| formula | system | method | remark | transition-state energy relative to that on the clean surface, both referenced to the gas phase [eV] |
|---|---|---|---|---|
| step AlH(CH3)2* → Al(CH3)2* + H* on Cp-precovered Al3Sc(111) (Al/Sc termination, 3.0 Cp nm⁻²) | 2.03 nm² cell | r2SCAN+rVV10//rev-vdW-DF2 | the same calculation in rev-vdW-DF2 missed its lab check on clean surfaces' barriers; the surface itself rearranges; may include a further rebuilding of the surface; the clean surface was searched harder than the layer; the clean surface's cell may differ in width | 0.46 |
| reaction Ni(CH2CHCH2)(Cp)* → Ni(Cp)* + CH2CHCH2* on Ni/Si-terminated NiSi(111) precovered with 2.6 N(CH3)2 per nm² | 1.16 nm² cell | RPBE//rev-vdW-DF2 | the barrier may be too high, as the path starts above the reactants' lowest state; the layer rearranges into a higher form than its reference, and a lower one may exist; it binds differently on the clean surface | 1.97 |
| the reaction SiCl4* → SiCl3* + Cl* on Si-terminated tetragonal MoSi2(112) precovered with 1.8 C6H6 per nm² | 1.65 nm² cell | optB88-vdW//rev-vdW-DF2 | the same calculation in rev-vdW-DF2 missed its lab check on clean surfaces' barriers; the clean surface's cell may differ in width | -0.41 |
| NH3(ads) → NH2(ads) + H(ads) on MeCp-covered Ru(0001) (1.9 MeCp/nm²) | 1.59 nm² cell | optB88-vdW//rev-vdW-DF2 | the same calculation in rev-vdW-DF2 missed its lab check on clean surfaces' barriers; the clean surface's cell may differ in width | 0.14 |
| the reaction Ir(EtCp)(cod)* → Ir(cyclo[CCH2CH2CHCHCH2CH2CH])(EtCp)* + H* on Ir(211) precovered with 1.1 (EtCp) per nm² | 1.82 nm² cell, cod: 1,5-cyclooctadiene | RPBE//rev-vdW-DF2 | the barrier may be far too high, as the path may not begin at the reactant's lowest pose; the layer rearranges into a higher form than its reference, and a lower one may exist; the search may have missed a lower arrangement of the layer; the clean surface was searched harder than the layer | 2.20 |
| the reaction AlH(CH3)2* → AlH(CH3)* + CH3* on Al/Rh-terminated RhAl(110) precovered with 11.9 F per nm² | 1.01 nm² cell | RPBE//rev-vdW-DF2 | the layer has a lower arrangement that the search missed; the surface itself rearranges; may include a further rebuilding of the surface; it binds differently on the clean surface; the clean surface's value is doubtful | -0.32 |
| SiH4* + Cl* → SiH3* + HCl* on Si-terminated TaSi2(10-12) with a Cl precoverage of 9.2 per nm² | 1.53 nm² cell | r2SCAN+rVV10//rev-vdW-DF2 | the same calculation in rev-vdW-DF2 missed its lab check on clean surfaces' barriers; the layer has a lower arrangement that the search missed; the barrier may be too high, as the path starts above the reactants' lowest state; the surface itself rearranges; the layer rearranges into a higher form than its reference, and a lower one may exist; may include a further rebuilding of the surface; the layer is metastable; only an estimate, as no saddle converged; it binds differently on the clean surface; the clean surface's value is doubtful | 3.86 |
| the reaction Co(EtCp)2* → Co(cyclo[C(CHCH3)CHCHCHCH])(EtCp)* + H* on Si-terminated CoSi2(111) precovered with 8.1 H per nm² | 1.49 nm² cell | RPBE//rev-vdW-DF2 | the layer has a lower arrangement that the search missed; it binds differently on the clean surface | 0.31 |
| MoO2F2* → MoOF2* + O* on Mo(110) precovered with 10.7 O/nm² | 1.12 nm² cell | r2SCAN+rVV10//rev-vdW-DF2 | the same calculation in rev-vdW-DF2 missed its lab check on clean surfaces' barriers; the layer has a lower arrangement that the search missed; the barrier may be far too high, as the path may not begin at the reactant's lowest pose; the layer rearranges into a higher form than its reference, and a lower one may exist; the clean surface was searched harder than the layer | 2.35 |
| reaction Cu(hfac)(vtms)* → Cu(hfac)* + vtms* on Al-terminated θ-CuAl2(001) precovered with 21.9 Cu per nm² | 1.83 nm² cell, hfac: hexafluoroacetylacetonate, vtms: vinyltrimethylsilane, SiC5H12 | r2SCAN+rVV10//rev-vdW-DF2 | the same calculation in rev-vdW-DF2 missed its lab check on clean surfaces' barriers; the surface itself rearranges; counts from the reactant's rearranged layer; the layer is metastable; it binds differently on the clean surface; the clean surface's value is doubtful | -0.27 |
| elementary step NbBr5(ads) + Si(ads) → NbBr4(ads) + SiBr(ads) on Si-terminated NbSi2(10-12) at a precoverage of 13.7 Si nm⁻² | 1.53 nm² cell | optB88-vdW//rev-vdW-DF2 | the same calculation in rev-vdW-DF2 missed its lab check on clean surfaces' barriers; the layer has a lower arrangement that the search missed; the surface itself rearranges | 1.03 |
| elementary step N2O* → N2* + O* on the Rh(111) surface precovered by 2.5 Me-amd nm⁻² | 1.57 nm² cell, Me-amd: N,N'-dimethylacetamidinate | rev-vdW-DF2 | this method missed its lab check on clean surfaces' barriers; the clean surface's cell may differ in width | -0.46 |
| Si2H6* + I* → SiH3SiH2* + HI* on Si-terminated Mo3Si(110) with an I precoverage of 5.9 per nm² | 1.35 nm² cell | optB88-vdW//rev-vdW-DF2 | the same calculation in rev-vdW-DF2 missed its lab check on clean surfaces' barriers; the barrier may be too high, as the path starts above the reactants' lowest state; the layer rearranges into a higher form than its reference, and a lower one may exist; it binds differently on the clean surface | 2.51 |
| SiH2I2(ads) → SiHI2(ads) + H(ads) over O-precovered (12.3 per nm²) Ru/Si-terminated RuSi(110) of the CsCl type | 0.97 nm² cell | r2SCAN+rVV10//rev-vdW-DF2 | the same calculation in rev-vdW-DF2 missed its lab check on clean surfaces' barriers; the layer has a lower arrangement that the search missed; the surface itself rearranges; counts from the reactant's rearranged layer; the search may have missed a lower arrangement of the layer; may include a further rebuilding of the surface; it binds differently on the clean surface; the clean surface's value is doubtful | 2.18 |
| reaction SiH3N(CH3)2* → SiH2N(CH3)2* + H* on Si-terminated MnP-type RhSi(011) (axes b < a < c) precovered with 3.8 CH2CHCH2 per nm² | 1.58 nm² cell | RPBE//rev-vdW-DF2 | the layer has a lower arrangement that the search missed; the layer rearranges into a higher form than its reference, and a lower one may exist | 0.85 |
| SiH3CH3* → SiH2CH3* + H* on Co/Si-terminated CoSi(100) with 1.9 EtCp/nm² preadsorbed | 1.56 nm² cell | r2SCAN+rVV10//rev-vdW-DF2 | the same calculation in rev-vdW-DF2 missed its lab check on clean surfaces' barriers; the slab's lower magnetic state isn't used; the clean surface's cell may differ in width | 0.05 |
| the reaction NiCp(NO)* → Ni(Cp)* + NO* on Si-terminated NiSi2(111) precovered with 15.6 Ni per nm² | 1.15 nm² cell | optB88-vdW//rev-vdW-DF2 | the same calculation in rev-vdW-DF2 missed its lab check on clean surfaces' barriers; it binds differently on the clean surface | -0.41 |
| the reaction Al(CH3)3* → Al(CH3)2* + CH3* on Al-terminated Al3Ta(110) precovered with 8.6 Cl per nm² | 1.4 nm² cell | optB88-vdW//rev-vdW-DF2 | the same calculation in rev-vdW-DF2 missed its lab check on clean surfaces' barriers; the layer has a lower arrangement that the search missed; the surface itself rearranges; counts from the reactant's rearranged layer; the top may be too high, as its layer is in a higher form than the reactant's; may include a further rebuilding of the surface; the clean surface was searched harder than the layer; only an estimate, as no saddle converged; it binds differently on the clean surface; the clean surface's value is doubtful | 0.97 |
| Al(CH3)2Cl* → Al(CH3)2* + Cl* over Al-terminated Al3Ti(110) in the presence of 3.6 CH3CH(CH3)O per nm² | 1.4 nm² cell | rev-vdW-DF2 | this method missed its lab check on clean surfaces' barriers; the saddle has no imaginary mode on a rigid slab; the layer rearranges into a higher form than its reference, and a lower one may exist; it binds differently on the clean surface; the clean surface's value is doubtful | 0.66 |